Computed values

Ga2AlAs3 [P3m1], neutral Ga vacancy (site 1 of 2), 24-atom cell, from the pure elements | TPSS (remark: doubtful: it includes the strain energy of another functional's geometry) | energy of formation: 3.3 eV
WMo3Ge4Si4 [P4mm], neutral germanium monovacancy (V_{Ge}) (next to 5 Ge, 4 Mo and 1 W), 24-atom simulation cell, with respect to the elemental phases | PET-OMat-S (machine-learned potential) | energy of formation: 1.3 eV
ordered Ge0.8125Si0.1875 [Cm], neutral germanium monovacancy (V_{Ge}) (site 1 of 10), 32-atom supercell, Ge-rich conditions | SevenNet-l3i5 (machine-learned potential) | energy of formation: 1.7 eV
Ti2HfCN2 [P3m1], neutral Hf vacancy, 24-atom cell, from the pure elements | GGA-PBEsol | energy of formation: 5.5 eV
Pd3Li3Al2 [Pmm2], neutral O interstitial, 32-atom cell, from the pure elements | GGA-PBE | energy of formation: -4.4 eV
ordered In0.5Ga0.5N [P3m1], neutral lithium interstitial defect (Li_{i}), +1% biaxial strain in the (0001) plane of the ordered structure, 36-atom supercell, referenced to the pure elements | GGA-PBEsol | energy of formation: 0.4 eV
In2GaAlN4 [I-4], neutral indium monovacancy (V_{In}) (site 1 of 2), +1.5% biaxial (001) strain, 32-atom supercell, elemental reference states | MACE-MPA-0 (machine-learned potential) | energy of formation: 5.2 eV
half-Heusler HfPdSn, neutral palladium monovacancy (V_{Pd}), 24-atom simulation cell, with respect to the elemental phases | GGA-PBEsol (remark: doubtful: it includes the strain energy of another functional's geometry) | energy of formation: 2.9 eV
ordered Zr0.5Ti0.5N [Amm2], neutral nitrogen monovacancy (V_{N}) (site 2 of 6), 24-atom simulation cell, with respect to the elemental phases | r²SCAN | energy of formation: 3.5 eV
GaAlO3 [R3c], neutral Al-on-Ga antisite, 40-atom cell, from the pure elements | MACE-MPA-0 (machine-learned potential) | energy of formation: -2.9 eV
ordered Ge0.875Si0.125 [Amm2], neutral germanium-on-silicon antisite (Ge_{Si}), 32-atom supercell, Ge-rich conditions | GGA-PBEsol | energy of formation: 0.0 eV
ordered WS1.5Te0.5 [P3m1], neutral tellurium self-interstitial (Te_{i}), 24-atom simulation cell, with respect to the elemental phases | PET-OMat-S (machine-learned potential) (remark: doubtful: it includes the strain energy of another functional's geometry) | energy of formation: 5.9 eV
ordered Ge0.5Si2.5N4 [I-4], neutral silicon monovacancy (V_{Si}) (site 1 of 2), 28-atom simulation cell, with respect to the elemental phases | LDA (remark: doubtful: it includes the strain energy of another functional's geometry) | energy of formation: 11.3 eV
half-Heusler ScNiSb, neutral antimony self-interstitial (Sb_{i}), 24-atom simulation cell, with respect to the elemental phases | LDA (remark: doubtful: it includes the strain energy of another functional's geometry) | energy of formation: 4.6 eV
fluorite-type cobalt disilicide [Fm-3m], neutral boron interstitial defect (B_{i}), 48-atom simulation cell, with respect to the elemental phases | GGA-PBEsol | energy of formation: 1.3 eV
CuAl3 [C2/m], neutral aluminum-on-copper antisite (Al_{Cu}), 48-atom supercell, Cu-rich conditions | PET-MAD-S 1.6 (machine-learned potential) | energy of formation: 0.4 eV
H12CrN4Cl2I [C2/m], neutral iodine-on-chlorine antisite (I_{Cl}), 40-atom simulation cell, with respect to the elemental phases | r²SCAN (remark: doubtful: it includes the strain energy of another functional's geometry) | energy of formation: 1.2 eV
ordered Li3Sb0.5As0.5 [R-3m], neutral lithium monovacancy (V_{Li}) (next to 1 As, 4 Li and 3 Sb), 32-atom simulation cell, with respect to the elemental phases | MACE-MPA-0 (machine-learned potential) | energy of formation: 0.6 eV
InGaAl2P4 [P3m1], neutral phosphorus-on-indium antisite (P_{In}), 32-atom simulation cell, with respect to the elemental phases | GGA-PBE (remark: doubtful: it includes the strain energy of another functional's geometry) | energy of formation: 1.6 eV
Ga [Cmce], neutral Ga interstitial, 32-atom cell, from the pure elements | optB88-vdW (remark: doubtful: it includes the strain energy of another functional's geometry) | energy of formation: 1.2 eV
wurtzite Si0.5Ge0.5, neutral germanium monovacancy (V_{Ge}), 48-atom supercell, Ge-rich conditions | GGA-PBEsol (remark: doubtful: it includes the strain energy of another functional's geometry) | energy of formation: 3.5 eV
Heusler FeCo2Ge [Fm-3m], neutral germanium monovacancy (V_{Ge}), 32-atom simulation cell, with respect to the elemental phases | SCAN (remark: doubtful: it includes the strain energy of another functional's geometry) | energy of formation: 2.7 eV
defect chalcopyrite cadmium selenogallate, neutral gallium-on-cadmium antisite (Ga_{Cd}), +3% biaxial (001) strain, 35-atom supercell, elemental reference states | optB86b-vdW (remark: doubtful: it includes the strain energy of another functional's geometry) | energy of formation: 0.9 eV
Na3Sc3Ag6As4P2 [P321], neutral arsenic monovacancy (V_{As}) (next to 6 Ag and 3 Na), 36-atom simulation cell, with respect to the elemental phases | SevenNet-l3i5 (machine-learned potential) | energy of formation: 1.3 eV
MgZnGe2O6 [R3], neutral magnesium-on-zinc antisite (Mg_{Zn}), 40-atom simulation cell, with respect to the elemental phases | GGA-PBE (remark: doubtful: it includes the strain energy of another functional's geometry) | energy of formation: -2.6 eV
HfPtSe2Te2 [P3m1], neutral tellurium self-interstitial (Te_{i}), 24-atom simulation cell, with respect to the elemental phases | rVV10 | energy of formation: 2.7 eV
lithium indate (LiInO2) [P4/nmm], neutral lithium-on-indium antisite (Li_{In}), +1.5% biaxial strain in the (001) plane of the ordered structure, 32-atom supercell, referenced to the pure elements | MACE-MPA-0+D3(BJ) (machine-learned potential) | energy of formation: 1.3 eV
ordered Mg0.5Zn0.5O [R-3m], neutral hydrogen interstitial defect (H_{i}), 28-atom simulation cell, with respect to the elemental phases | SCAN (remark: doubtful: it includes the strain energy of another functional's geometry) | energy of formation: 3.3 eV
FeSi-type osmium monosilicide [P2_13], neutral silicon-on-osmium antisite (Si_{Os}), 32-atom supercell, Si-rich conditions | PET-OMat-S (machine-learned potential) | energy of formation: 0.7 eV
ordered In0.5Ga0.5S [Pmn2_1], neutral indium monovacancy (V_{In}), 32-atom simulation cell, with respect to the elemental phases | r²SCAN (remark: doubtful: it includes the strain energy of another functional's geometry) | energy of formation: 3.5 eV
ScInO3 [R3c], neutral oxygen monovacancy (V_{O}), 40-atom simulation cell, with respect to the elemental phases | GGA-PBE (remark: doubtful: it includes the strain energy of another functional's geometry) | energy of formation: 4.2 eV
SnGe3Se2Te2 [P1], neutral fluorine interstitial defect (F_{i}), 32-atom simulation cell, with respect to the elemental phases | r²SCAN (remark: doubtful: it includes the strain energy of another functional's geometry) | energy of formation: -2.2 eV